Computed values

monoclinic Ga2O3, C_O-Zn_Ga, charge 0, at a 3-fold site of O and a 4-fold site of Ga, C1 symmetry, atom: the defect's C, with 1 O, 2 Ga and 1 Zn as neighbours by r²SCAN -> highest single-atom vibrational wavenumber with all other atoms frozen 730 cm-1, second-highest vibrational wavenumber from the single-atom partial Hessian (all other atoms frozen) 710 cm-1, Einstein wavenumber along the softest principal axis (all other atoms fixed) 534 cm-1
amorphous GaZnO_x (Ga/Zn = 2/1), O atom (bonded to 2 Ga and 1 Zn; 2.56 Å from the defect) at an O vacancy with one H 2.8 Å away (charge -1; as H on metal; the missing O was bonded to 2 Ga and 1 Zn; the metals nearest to the vacant site are Ga at 1.5 Å, Ga at 1.5 Å, Zn at 2.6 Å, Ga at 3.5 Å and Zn at 3.5 Å) by LAK on r²SCAN geometries (remark: such values missed their lab check; a learned potential made the glass; metals trap two of the electrons) -> ¹⁷O quadrupolar coupling constant C_Q 4.79 MHz